{"formula": "IrCo14Ni", "sg": "P4/mmm", "case": "neutral Co vacancy (site 1 of 5), 32-atom cell", "xc": "DFT-r2SCAN", "density of states within about 0.4 eV of the Fermi energy [states/eV per atom]": 0.828, "spin polarization around the Fermi energy [%]": -65.69, "total spin moment m_s of the cell [μB]": 53.59, "maximum local spin moment [μB]": 2.003}
{"formula": "Au13Cu3", "sg": "Amm2", "case": "neutral Au vacancy (site 2 of 7), 32-atom cell, Au-rich", "xc": "PET-MAD-S 1.6 (machine-learned potential)", "defect formation energy [eV]": 0.56}
{"formula": "Sn3Ge7Si2", "sg": "C2, monoclinic", "case": "neutral Ge vacancy (site 4 of 6), 36-atom cell, chemical potentials of the pure elements", "xc": "r2SCAN+SOC", "remark": "doubtful: it includes the strain energy of another functional's geometry", "defect formation energy [eV]": 1.17}
{"formula": "VPt4Pd2", "sg": "C2/m, monoclinic", "xc": "r2SCAN+SOC", "remark": "doubtful: it includes the strain energy of another functional's geometry", "enthalpy of formation [eV atom⁻¹]": -0.26}
{"formula": "Hf2ZrNi2Pd2As4", "sg": "Fmm2, orthorhombic", "xc": "optB88-vdW", "remark": "doubtful: it includes the strain energy of another functional's geometry", "mixing enthalpy with respect to I-42m Hf2ZrNi4As4 and I-42m Hf2ZrPd4As4 [meV atom⁻¹]": 7.064}
{"formula": "WMo", "sg": "Fd-3m", "case": "(111) surface, 14.5 Å film", "xc": "DFT-HSE06", "remark": "doubtful: it includes the strain energy of another functional's geometry", "specific surface energy [J/m^2]": 3.87}
{"formula": "LaY3As4", "sg": "Cmmm", "case": "neutral La-on-Y antisite (site 1 of 2), 32-atom cell", "xc": "DFT-HSE06", "density of states within about 0.4 eV of the Fermi energy [states/eV per atom]": 0.064}
{"formula": "CaH2PbO2Br2", "sg": "Cm, monoclinic", "case": "N atom occupying an O lattice site (3-fold site), 1 out of 8", "xc": "SevenNet-l3i5 (machine-learned potential)", "ΔE_sub [eV]": 4.49}
{"formula": "LaZnAs2", "case": "(100) film, about 8 Å thick (on the ordered crystal's own axes), with Cd for the outermost Zn", "xc": "mBEEF", "work function [eV]": 4.12}
{"formula": "(11-20) Co4PtNi2 surface", "sg": "R3m, rhombohedral", "case": "3.8 Å thick film", "xc": "EV93", "total magnetic moment per atom [μB/atom]": 1.35}
{"formula": "Ti4CSb2", "sg": "I4/mmm, tetragonal", "xc": "r2SCAN+SOC", "density of states within about 0.2 eV of the Fermi energy [states/eV per atom]": 0.884}
{"formula": "ordered PtSe1.6Te0.4", "sg": "P-3m1, trigonal", "case": "P atom occupying a Se lattice site (site 3 of 4), 1 out of 24", "xc": "r2SCAN+D3(BJ)-ATM", "density of states within about 0.4 eV of the Fermi energy [states/eV per atom]": 0.251}
{"formula": "(0 0 1) MgSnGe2O6 surface", "sg": "C2/c, monoclinic", "case": "5.4 Å thick film", "xc": "DFT-r2SCAN", "specific surface energy [J/m^2]": 0.62}
{"formula": "Hf3Ge", "sg": "P1, triclinic", "case": "neutral interstitial Hf, germanium-rich, 32 atoms/cell", "xc": "PET-MAD-S 1.6 (machine-learned potential)", "defect formation energy [eV]": 5.12}
{"formula": "Ti3NbMn4", "sg": "Pmmm", "xc": "DFT-PBEsol", "a-axis length [Å]": 2.967, "lattice parameter b [Å]": 4.192, "unit-cell edge length c [Å]": 8.360}
{"formula": "(0 1 0) V2Se3 surface", "sg": "Cm, monoclinic", "case": "15.5 Å thick film", "xc": "DFT-PBEsol", "mean nearest-neighbour (NN) spacing [Å]": 2.416, "distance between the top and bottom atomic planes of the slab [Å]": 14.31, "closest atom–atom distance [Å]": 2.343}